Simulation summary

Formula & Space group & System & Method & Result \\
\hline
Ge3S2Te4 & P3m1, no. 156 & -1% biaxial strain in the (0001) plane & DFT-LDA & electronic density of states near the Fermi level (within about 0.2 eV) 0.699 states/eV per atom \\
stannite-type Cu2HgGeS4 & - & +2% biaxial strain in the (100) plane & DFT (PBEsol) & strain-induced change in total energy 3.557 meV per atom; mean in-plane stress (negative in compression) 1.496 GPa \\